First-principles data

Q: What does DFT-PBEsol give for Y substituting for Ca in LiCaCl3 (R3c) (1 in 6)?
A: The net spin magnetization integrated over the cell is 1 μ_B and the largest single-site spin moment (m_max) is 0.427 μ_B.

Q: What does DFT-r2SCAN give for the point defect P_{S} (next to 3 Mo) in ordered W0.5Mo0.5S0.5Te1.5 (P3m1) (sublattice concentration 1/6) (remark: doubtful)?
A: The net spin magnetization integrated over the cell is 0.440 μ_B and the largest single-site spin moment (m_max) is 0.099 μ_B.

Q: What does optPBE-vdW give for the point defect Fe_{Mo} (next to 4 Mo and 4 W) in ordered W0.25Mo0.75 (Fm-3m) (doped with 8.33% iron) (remark: doubtful: the moment doesn't fit the electron count, so bands are partly filled on this k-mesh)?
A: The net spin magnetization integrated over the cell is 2.505 μ_B and the largest single-site spin moment (m_max) is 2.153 μ_B.

Task: estimate the TASK result for a neutral O vacancy (site 2 of 4) in Ba2SrTi3O9 (Cmm2) (30-atom cell).
Answer: net spin magnetization integrated over the cell 1.964 μ_B and largest single-site spin moment (m_max) 0.257 μ_B

Q: What does r2SCAN+D3(BJ) give for the point defect Sb_{Zn} in ordered ZnSe0.25Te0.75 (P-43m) (sublattice concentration 1/16)?
A: The net spin magnetization integrated over the cell is 1 μ_B and the largest single-site spin moment (m_max) is 0.319 μ_B.

Q: What does DFT-HSE06 give for a neutral In vacancy (site 5 of 6) in In6PAs4Sb (P3m1) (36-atom cell) (remark: doubtful)?
A: The net spin magnetization integrated over the cell is 0.000 μ_B and the largest single-site spin moment (m_max) is 0.001 μ_B.

Q: What does DFT-PBEsol give for P substituting for O (site 2 of 3) in LaBiAl2O6 (Imm2) (16.7% P) (remark: doubtful)?
A: The net spin magnetization integrated over the cell is 0.179 μ_B and the largest single-site spin moment (m_max) is 0.079 μ_B.

Task: estimate the mTASK result for a neutral Cl vacancy in K4MnCl6 (Im-3m) (44-atom cell).
Answer: net spin magnetization integrated over the cell 21 μ_B and largest single-site spin moment (m_max) 4.784 μ_B